According to r2SCAN meta-GGA, Ti5Pd4Cu in Pmmm has an electrons per atom (filled shells, Ti 3d) of 2.9, a band centre from the Fermi level (filled shells, Ti 3d) of -1.73 eV, an electrons per atom (filled shells, Pd 4d) of 9.2, a band centre from the Fermi level (filled shells, Pd 4d) of -3.87 eV, an electrons per atom (filled shells, Cu 3d) of 9.6 and a band centre from the Fermi level (filled shells, Cu 3d) of -3.37 eV. At the r2SCAN meta-GGA level, MnAuAl2 in P4/mmm shows a unscreened plasma energy of free electrons of 6.35 eV, a least unscreened plasma energy over polarisations of 6.06 eV, a lowest plasmon of 17.50 eV, a plasmonic quality −ε1/ε2 at 633 nm of 0.20, a sunlight absorbed by an opaque piece of 39 % and a daylight through a 10 nm film of 27 %. According to r2SCAN meta-GGA, Ag6TeF12 in R-3 has an electrons per atom (filled shells, Ag 4d) of 9.7, a band centre from the Fermi level (filled shells, Ag 4d) of -1.68 eV, an electrons per atom (filled shells, Te 5s) of 1.7, a band centre from the Fermi level (filled shells, Te 5s) of -8.87 eV, an electrons per atom (filled shells, Te 5p) of 1.3 and a band centre from the Fermi level (filled shells, Te 5p) of -7.13 eV. According to r2SCAN meta-GGA, Ti₆MoFe₅ in Cmmm, No. 65 has a formation energy of -0.16 eV per atom. According to r2SCAN meta-GGA, V₅W₄Ru in P4/mmm, No. 123 has an electrons per atom (filled shells, V 3d) of 3.9, a band centre from the Fermi level (filled shells, V 3d) of -1.92 eV, an electrons per atom (filled shells, W 5d) of 5.0, a band centre from the Fermi level (filled shells, W 5d) of -2.35 eV, an electrons per atom (filled shells, Ru 4d) of 7.3 and a band centre from the Fermi level (filled shells, Ru 4d) of -3.28 eV. At the r2SCAN shifted to the HSE06 gap level, Sr₂NiN₂ in I4/mmm, No. 139 shows a calculated onset above band gap of 0.26 eV, an onset of direct absorption at 10 per μm of 3.10 eV, a direct absorption at 589 nm of 0.00 per μm and an efficiency of an ideal solar cell 0.5 μm thick by direct absorption of 6.3 %. At the r2SCAN meta-GGA level, K₃Nd(PO₄)₂ in P2₁/m, No. 11 shows a mean Bader charge (K) of 0.87 e, a mean Bader charge (Nd) of 2.33 e, a mean Bader charge (P) of 3.85 e and a mean Bader charge (O) of -1.58 e. According to r2SCAN meta-GGA, CdBe₂F₆ in C2/c, No. 15 has a hole mass (at 7° from a) of 1.9 m_e, a hole mass (along b) of 4.0 m_e and a hole mass (at 7° from the normal to the ab plane) of 39 m_e. According to r2SCAN meta-GGA, CsIn₃O₅ in Pnma, No. 62 has an elastic constant (C44) of 40.1 GPa, an elastic constant (C55) of 26.2 GPa and an elastic constant (C66) of 30.4 GPa. At the r2SCAN meta-GGA level, LaAgHg in P-6m2, No. 187 shows a permittivity at 633 nm (ε1) of -13 and a permittivity at 633 nm (ε2) of 12. At the r2SCAN meta-GGA level, YMg8Ag4 in I4/mmm shows a wavelength (dip in reflectance) of 520 nm and a reflectance (dip in reflectance) of 58 %. According to r2SCAN meta-GGA, Ca₂GaAlO₅ in Cmc2₁, No. 36 has a volume of 11.2 Å³ per atom. According to r2SCAN meta-GGA, Nb₂P₄O₁₅ in P2₁, No. 4 has a bulk over shear modulus of 1.15, a longitudinal sound speed of 5.27 km/s, a transverse sound speed of 3.35 km/s, a mean sound speed of 3.68 km/s, a Debye temperature of 454 K and a minimum lattice thermal conductivity of 1.1 W/(m K). At the r2SCAN meta-GGA level, LaSc₂Rh in P4/mmm, No. 123 shows an interband ε2 (0.5 eV) of 77, an interband ε2 (0.75 eV) of 59, an interband ε2 (1 eV) of 32, an interband ε2 (1.25 eV) of 22, an interband ε2 (1.5 eV) of 24 and an interband ε2 (2 eV) of 19. At the r2SCAN+rVV10 shifted to the HSE06 gap level, C9H8N2S5 in P-1 shows an onset of direct absorption at 1 per μm of 2.94 eV, a calculated onset above band gap of 0.12 eV, an onset of direct absorption at 10 per μm of 3.14 eV, a direct absorption at 589 nm of 0.00 per μm and an efficiency of an ideal solar cell 0.5 μm thick by direct absorption of 5.3 %. According to r2SCAN meta-GGA, Y3RuAl3Ge2 in P-62m has a states at the Fermi level of 0.26 per eV per atom.